{"compound": "(100)-oriented ordered Cd0.8Hg0.2S0.2Se0.8 surface", "space_group": "Imm2, No. 44", "system": "4.3 Å thick", "method": "DFT (PBEsol)", "ionization potential [eV]": 5.68}